Simulation summary

1. CoCuPt2(11-20) surface [R3m], film 8.0 angstroms in thickness: HSE06 hybrid DFT computed band gap 0.0 eV
2. Al2IrSc(001) surface [Cmcm], film 7.0 angstroms in thickness: HSE06 hybrid DFT computed band gap 0.0 eV
3. Rh3CoGa4 [P4/mmm]: HSE06 hybrid DFT computed band gap 0.0 eV
4. Hf2ZnN [Cmcm]: r2SCAN meta-GGA computed band gap 0.0 eV
5. AsC2PTi4 [P-6m2]: HSE06 hybrid DFT computed band gap 0.0 eV
6. CaFeMnSi2(100) surface [I-4m2], film 3.8 angstroms in thickness: HSE06 hybrid DFT computed band gap 0.0 eV
7. BrF2NaSn(010) surface [P2_1/m], film 4.0 angstroms in thickness: HSE12s computed band gap 5.0 eV
8. In2Ni(010) surface [Fddd], film 4.7 angstroms in thickness: r2SCAN+rVV10 computed band gap 0.0 eV
9. SrPtZn [P4/nmm], (100) surface, 6.5 Å film: r2SCAN+SOC computed band gap 0.0 eV
10. BeH2 [I-42d], (110) surface, 5.6 Å film: HSE06 hybrid DFT computed band gap 5.3 eV
11. ordered AlP0.5As0.5(11-20) surface [R-3m], film 9.0 angstroms in thickness: HSE06 hybrid DFT computed band gap 0.0 eV
12. ordered WSe0.5Te1.5 [Cm], sheet, 3 monolayers: MVS computed band gap 0.7 eV
13. Sc4FeGa, (010) film, about 12 Å thick (on the ordered crystal's own axes), with Ti for the outermost Sc: HSE06 hybrid DFT computed band gap 0.0 eV
14. InPt2Ti2(100) surface [P4/mbm], film 11.0 angstroms in thickness: r2SCAN+SOC computed band gap 0.0 eV
15. In4La3Mg2(110) surface [C2/m], film 9.0 angstroms in thickness: v2-sregTM computed band gap 0.0 eV
16. ordered W0.625Mo0.375(110) surface [P4/mmm], film 6.7 angstroms in thickness: r2SCAN+SOC computed band gap 0.0 eV
17. MnScSi, (100) film, about 8 Å thick, orientation given in the ordered crystal's axes, with chromium in place of the outermost manganese: PBEsol+DMFT computed band gap 0.0 eV
18. TaNb2Mo3 [Cmmm], (010) surface, 9.2 Å film: HSE06 hybrid DFT computed band gap 0.0 eV
19. CdMg2S2Se [Cm]: GLLB-SC computed band gap 3.1 eV
20. ZnTe [P63mc], (10-10) surface, 3.7 Å film: DFT-LDA computed band gap 1.9 eV [observed: bulk ZnTe (F-43m): band gap 2.26 eV (bulk)]
21. AuSn4Sb [C2/c], (010) surface, 8.7 Å film: WC computed band gap 0.0 eV
22. ClHSZr [R3m]: GGA-PBEsol computed band gap 2.1 eV
23. HgZnSe2, (100) film, about 11 Å thick ({10-10} on the underlying hexagonal axes), with S for the outermost Se: HSEsol computed band gap 1.8 eV
24. CuPd3Pt2(110) surface [P4/mmm], film 7.8 angstroms in thickness: HSEsol computed band gap 0.0 eV
25. Al5Co2Cu2Ru [Amm2]: optB88-vdW computed band gap 0.0 eV
26. MoW2(110) surface [I4/mmm], film 11.1 angstroms in thickness: HSE06 hybrid DFT computed band gap 0.0 eV
27. CdFrI3(001) surface [C2/m], film 6.1 angstroms in thickness: HSE03 computed band gap 4.2 eV
28. Mo2Ta3W, (100) film, with a thickness of about 9 Å, orientation given in the ordered crystal's own axes: HSE06 hybrid DFT computed band gap 0.0 eV
29. vacancy-ordered double perovskite Cl6K2Ti(111) surface [Fm-3m], film 11.2 angstroms in thickness: HISS computed band gap 4.2 eV
30. Y3Pd3ZnCd2 [Amm2]: optPBE-vdW computed band gap 0.0 eV
31. CdF4Rb2 [I4/mmm]: HSE06 hybrid DFT computed band gap 5.9 eV
32. Al2CuNi3(110) surface [P4/mmm], film 6.1 angstroms in thickness: HSE06 hybrid DFT computed band gap 0.0 eV